{"formula": "Li4(O2)3", "sg": "No. 9", "xc": "DFT-HSE06", "calculated band gap [eV]": 0.00}
{"formula": "La2Ni2Sb", "sg": "No. 127", "xc": "DFT-r2SCAN", "calculated band gap [eV]": 0.00}
{"formula": "C16H15NO2", "sg": "P1", "xc": "r²SCAN+rVV10", "calculated band gap [eV]": 2.94}
{"formula": "BaCrCl4", "sg": "No. 12", "xc": "DFT-HSE06", "calculated band gap [eV]": 4.34}
{"formula": "SrBi6V4O20", "sg": "No. 2", "xc": "DFT-HSE06", "calculated band gap [eV]": 4.04}
{"formula": "La4MgMn3O12", "sg": "No. 2", "xc": "DFT-HSE06", "calculated band gap [eV]": 0.00}
{"formula": "CeMnAsO", "sg": "No. 129", "xc": "DFT-HSE06", "calculated band gap [eV]": 1.67}
{"formula": "Sr2FeF6", "sg": "No. 14", "xc": "r²SCAN+U", "calculated band gap [eV]": 3.56}
{"formula": "FeCoAlGe", "sg": "No. 216", "xc": "DFT-HSE06", "calculated band gap [eV]": 0.00}
{"formula": "Zr5Co2Au2", "sg": "No. 64", "xc": "DFT-r2SCAN", "calculated band gap [eV]": 0.00}
{"formula": "Y8P3NSe3", "sg": "R-3m", "xc": "DFT-r2SCAN", "calculated band gap [eV]": 0.00}
{"formula": "K3Sb2Cl9", "sg": "No. 164", "xc": "DFT-HSE06", "calculated band gap [eV]": 2.76}
{"formula": "CaPt2Al", "sg": "No. 194", "xc": "DFT-r2SCAN", "calculated band gap [eV]": 0.00}
{"formula": "Sr2Ag4Ga3Al", "sg": "No. 115", "xc": "DFT-r2SCAN", "calculated band gap [eV]": 0.00}
{"formula": "Tl2CaMgBr6", "sg": "R-3", "xc": "DFT-HSE06", "calculated band gap [eV]": 4.70}
{"formula": "La3IrNSe", "sg": "No. 11", "xc": "DFT-HSE06", "calculated band gap [eV]": 0.00}